First-principles data

formula; symmetry; case; theory; remark; result
bilayer of GaSe-type Ga2SSe (Se-Ga-Ga-S from the bottom) on GaSe in AbbA BccB stacking; -; sites lettered from the bottom, anions in capitals, strained to a common lattice; rev-vdW-DF2; not checked against measurements; "VBM relative to the vacuum level above -6.000 eV; conduction band edge with respect to the vacuum level above the slab -4.520 eV"
trigonal CW2; P-31m; migration of the Cl interstitial; PBEsol on rescaled r²SCAN geometries; "not checked against measurements; reaching this path from the most stable site may cost more; by separate channels that join only at a higher energy"; "migration energy Em within the (001) plane excluding ZPE 0.89 eV; migration energy Em within the (001) plane including r2SCAN ZPE 0.88 eV"
CF3C(O)O(ads) → CF2C(O)O(ads) + F(ads) on Ir(111) at an O precoverage of 5.8 nm⁻²; -; 1.03 nm² cell; RPBE//rev-vdW-DF2; -; "reaction barrier measured from the adsorbed reactant 2.54 eV; reverse activation energy relative to the separately adsorbed products 1.31 eV; transition-state energy relative to that on the clean surface, both referenced to the gas phase 0.87 eV"
hydroxylated α-cristobalite SiO2(101) (single silanols, 4.9 OH/nm²); -; "band of the symmetric Si-C stretch of CH3 bonded to Si (mixed with the symmetric Si-O stretch of O bonded to two Si; one mode per cell) at the reacting site before the step O-SiMe3* + MgCp2 → O-Mg(C5H5)* + Si(C5H5)Me3 (earlier: SiMe3(NMe2) binds at O-H and loses NMe2 as HNMe2), 1.6 nm² cell"; rev-vdW-DF2; "such values missed their lab check in r2SCAN+rVV10; less sure, as it couples to atoms that were held"; harmonic vibrational wavenumber ν̃ 579 cm-1
interstitial Mo in a bond-switching model of normal-density amorphous SiO2; -; charge +1, mean over cells' lowest sites; r2SCAN meta-GGA; "this method missed its lab check; the glass is a bond-switching model"; NN distance around Mo 2.30 angstrom
AlSb (F-43m) with C on 6.25% of the Al sites (1.1×10²¹ cm⁻³); -; periodic array of neutral dopants, at the undoped r2SCAN+rVV10 lattice, no spin-orbit coupling; LAK on r²SCAN geometries; "not checked against measurements; a negative gap means that bands overlap"; calculated minimum filled-to-empty band gap E_gap of the doped material across the Brillouin-zone sampling points -0.179 eV
HfZrO4; Pc; Sc on Hf's site next to Y on Hf's site, an ordered alloy, in its lowest form at each charge; HSE06 hybrid DFT; "the pair may not be bound; its two charges lie on unlike sites or axes; not checked against measurements"; "(0/-2) charge transition level above the VBM at -1.5% hydrostatic volume change 0.978 eV; (0/-2) charge transition level above the VBM at +1.5% hydrostatic volume change 1.055 eV; Fermi level above EV at which the stable charge state changes between 0 and -2, with -2% biaxial strain in the (001) plane 0.982 eV; Fermi level above EV at which the stable charge state changes between 0 and -2, with +2% biaxial strain in the (001) plane 1.063 eV; (0/-2) charge transition level above the VBM at -1% strain under uniaxial stress along [100] 1.006 eV; (0/-2) charge transition level above the VBM at +1% strain under uniaxial stress along [100] 1.024 eV"
ionization of [Co(C2H4NO2)(H2O)4]²⁺ in water to H⁺ and the conjugate base [Co(C2H4NO2)(OH)(H2O)3]⁺; -; ligand, in any protonation state: glycinate; ωB97M-V/SMD//B3LYP-D4 with 12 explicit outer waters; "this method missed its lab check; the method's mean absolute error on like measurements is 1.6 log units"; "pK_a at 25 °C 7.4; ΔrG⦵(25 °C) 42.3 kJ mol⁻¹"